Computed values

According to r²SCAN, the TlSiTe<sub>3</sub>(10-14) surface [#148] has a surface energy σ of 0.12 J/m^2.
At the r²SCAN level, the CaTi<sub>2</sub>O<sub>5</sub>(021) surface [#63] shows a surface energy σ of 0.89 J/m^2.